First-principles data

Crystal; Case; Theory; Remark; Result
α-cristobalite SiO2(101) with 4.9 single silanols per nm²; etch step (*O)3Si(OCH3) + HF(g) + H2O(g) → (*O)3SiF + CH3OH(g) + H2O(g) (HF replacing OCH3, with H2O as the proton's relay), 1.63 nm² cell; HSE06-D3(BJ)//r²SCAN+rVV10; -; "calculated gap of the thin slab with its surface states (before the step) 7.31 eV; highest occupied level of the slab (before the step, relative to vacuum) -8.57 eV; lowest unoccupied level of the slab (before the step, relative to vacuum) -1.26 eV; calculated gap of the thin slab with its surface states (after the step, with any gaseous product gone) 7.66 eV; highest occupied level of the slab (after the step, with any gaseous product gone, relative to vacuum) -9.13 eV; lowest unoccupied level of the slab (after the step, with any gaseous product gone, relative to vacuum) -1.47 eV"
NH2/H-terminated Si(100)-(2×1) (one of each per dimer, all NH2 on the same side of the dimer row); reaction N-H* + SiH(NMe2)3 → N-SiH(NMe2)2* + HNMe2 (first ligand exchange), cell area 1.18 nm²; HSE06-D3(BJ)//r²SCAN+rVV10; its k-points omit Γ, so the gap may be too wide; "calculated gap of the thin slab with its surface states (before the step) 1.96 eV; highest occupied level of the slab (before the step, relative to vacuum) -4.82 eV; lowest unoccupied level of the slab (before the step, relative to vacuum) -2.85 eV; calculated gap of the thin slab with its surface states (at the transition state) 1.89 eV; calculated gap of the thin slab with its surface states (after the step, with any gaseous product gone) 1.99 eV; highest occupied level of the slab (after the step, with any gaseous product gone, relative to vacuum) -4.67 eV"
amorphous Si3N4 with 4.3 × 10¹⁴ F/cm² and 4.3 × 10¹⁴ NH/cm²; "etch step (*N)2SiF2 + HF(g) → (*N)SiF3 + *NH (HF breaking the Si-N back bond; once the site has reacted with 1 HF), attack on the 1.72 Å bond of the Si with pre-reaction bonds to F (1.58, 1.58 Å) and N (1.72, 1.74 Å), in a cell of 1.16 nm²"; HSE06-D3(BJ)//r²SCAN+rVV10; "its edge-sharing tetrahedra may be unusually reactive; one patch of a glass that a learned potential made; one site of one small amorphous model; the surface is metastable, as it has a lower form"; calculated gap of the thin slab with its surface states (with the products adsorbed) 5.08 eV